Simulation summary

crystal & symmetry & system & functional & remark & result \\
\hline
Ga2SiTe5 & Pnnm & - & r²SCAN+rVV10 & - & calculated minimum direct band gap 1.00 eV \\
Bi$_{2}$IrVTe$_{6}$ & P2$_{1}$ & - & r²SCAN+rVV10 & - & magnetization M 0.0 μ_B/atom \\
TaMn2SiC2 & P63/mmc & double counting: fixed, bands: r2scan, kelvin: 600 & r²SCAN+DMFT at 600 K with a fixed double counting, paramagnetic & - & paramagnetic DMFT band gap 0.0 eV; maximum persistent local magnetic moment along one axis in the paramagnetic state (DMFT) 1.07 μB; largest equal-time local moment ⟨m_z²⟩^(1/2) from dynamical mean-field theory (DMFT) 2.17 μB \\
Mg$_{7}$FeV$_{6}$O$_{14}$ & P$\bar{1}$ & - & r²SCAN+U & - & atomic volume 10 A^3/atom \\
Mn$_{4}$Ni$_{3}$PdCu$_{8}$ & P4/mmm & - & r²SCAN & - & bulk modulus B 152 GPa \\
AlGe$_{2}$N$_{3}$ & Pmn2$_{1}$ & - & r²SCAN+rVV10 & - & formation energy -0.6 eV/atom \\
V$_{12}$Cu$_{3}$Ga$_{5}$N$_{4}$ & R3 & - & r²SCAN & - & shear modulus 139 GPa; E-modulus 344 GPa \\
HfTiSbSe$_{6}$ & C2/m & - & r²SCAN+rVV10 & - & formation energy -1.0 eV/atom \\
CuSiO3 & Pnma & - & r²SCAN+U & - & formation energy -2.2 eV/atom \\
Ge$_{4}$As$_{2}$S & R$\bar{3}$m & - & r²SCAN+rVV10 & - & atomic volume 20 A^3/atom \\
Sc$_{2}$CHF & P$\bar{3}$m1 & - & r²SCAN+rVV10 & - & calculated density 3.57 g/cc; decomposition energy ΔE$_{d}$ (compound minus competing phases) 1 meV per atom; atomization energy per atom 5.62 eV/atom \\
SrScO & P$\bar{1}$ & - & r²SCAN & - & atomic volume 27 A^3/atom \\
In$_{2}$SbSe$_{5}$ & Pm & - & r²SCAN+rVV10 & - & calculated density 5.57 g/cc; decomposition energy ΔE$_{d}$ (compound minus competing phases) 34 meV per atom; atomization energy per atom 3.18 eV/atom; DOS at the Fermi level 0.07 per eV per atom \\
RbTlI$_{2}$Br$_{2}$ & C2/c & - & G₀W₀@r²SCAN & - & smallest direct quasiparticle gap from G0W0 on top of r2SCAN 3.45 eV; difference between the direct and fundamental band gaps (G0W0 from r2SCAN) 0.00 eV \\
ZrSnW$_{2}$N$_{6}$ & P4/mmm & - & r²SCAN+rVV10 & - & calculated density 7.82 g/cc; decomposition energy ΔE$_{d}$ (compound minus competing phases) 279 meV per atom; atomization energy per atom 5.98 eV/atom; DOS at the Fermi level 0.05 per eV per atom \\
Be$_{4}$P$_{2}$S (10$\bar{1}$4) & R$\bar{3}$m & - & r²SCAN+rVV10 & perhaps lowered by a distortion & surface energy 0.4 J/m2 \\